r2SCAN with HSE06 band edges gives the point defect F_{O} in Zr3SiO8 (I-42m, #121) (8i site at (0.19, 0.19, 0.16), under the growth conditions most favorable for the defect) (remark: further charges may be stable) a defect formation energy E^f for a mid-gap Fermi level of -0.88 eV.
r2SCAN+rVV10 with HSE06 band edges gives the point defect Va_{Br} in Rb2(OH)Br (P21/m, #11) (optimal growth conditions for forming the defect) a defect formation energy E^f for a mid-gap Fermi level of -0.90 eV.
r2SCAN+rVV10 with HSE06 band edges gives the point defect Sr_{K} in K8At5Br3 (R-3m, #166) (6c position, (x, y, z) = (0, 0, 0.26), growth chemical potentials minimizing the defect's E_form) a defect formation energy E^f for a mid-gap Fermi level of -1.36 eV.
r2SCAN with HSE06 band edges predicts that the point defect Se_{As} in MgCuAs (P4/nmm, #129) (optimal growth conditions for forming the defect) (remark: further charges may be stable) has a defect formation energy E^f for a mid-gap Fermi level of 1.42 eV.
r2SCAN with HSE06 band edges gives the point defect Zr_{Lu} in Lu6WO12 (R-3, #148) (optimal growth conditions for forming the defect) (remark: further charges may be stable) a defect formation energy E^f for a mid-gap Fermi level of -1.05 eV.
r2SCAN+rVV10 with HSE06 band edges predicts that the point defect Li_{Sr} in Sr2MgSb2 (Cmc21, #36) (Wyckoff site 4a, (x, y, z) = (0, 0.03, 0), atomic chemical potentials minimizing the defect formation energy) has a defect formation energy E^f for a mid-gap Fermi level of 0.84 eV.
r2SCAN with HSE06 band edges gives Ga vacancy in inverse spinel MgGa2O4 (Imma) (site 4a at 0 0 0, in the growth that favours it most) a defect formation energy E^f for a mid-gap Fermi level of 4.72 eV.
r2SCAN with HSE06 band edges gives the point defect P_{As} in loellingite FeAs2 (optimal growth conditions for forming the defect) a defect formation energy E^f for a mid-gap Fermi level of 0.20 eV.